AlAs (F-43m), B on Al's site at the Al core of the 30° Shockley partial, Burgers vector 1/6⟨112⟩, line along ⟨110⟩, glide plane (111), core structure: glide set, with its core atoms paired along the line, one defect per 16.1 Å of line | r2SCAN | nearest-neighbour distance of B in the bulk, charge state 0: 2.17 angstrom | Löwdin partial charge of B in the bulk for the 0 charge state: -0.33 e | ΔV_rel (bulk, q = 0): -20.9 Å3
SiC (P63mc), interstitial B at the Si core of the basal 90° Shockley partial, 4H polytype, Burgers vector 1/3⟨1-100⟩, line along ⟨11-20⟩, glide plane (0001), core structure: glide set, with the double-period reconstruction, one defect per 12.3 Å of line | r2SCAN | nearest-neighbor distance of B at the dislocation core, charge state +1: 1.49 angstrom | Löwdin Q(B), core site, charge state +1: -0.40 e | distance r from the core center, most stable site, charge state +1: 0.6 angstrom | excess Voronoi volume of its most stable site in the clean dislocation core, for charge state +1: 7.9 %